{"formula": "CdZnSi₂As₄", "sg": "#82", "xc": "r²SCAN", "largest linear electro-optic coefficient [pm/V]": 3.68, "maximum electro-optic figure of merit n³r [pm/V]": 140, "maximum electro-optic figure of merit n³r/ε (ε along the field) [pm/V]": 10.5}
{"formula": "Ag₃NbTe₂S₂", "sg": "#35", "xc": "r²SCAN and r²SCAN+rVV10", "largest linear electro-optic coefficient [pm/V]": 1.68, "maximum electro-optic figure of merit n³r [pm/V]": 25.3, "maximum electro-optic figure of merit n³r/ε (ε along the field) [pm/V]": 3.68}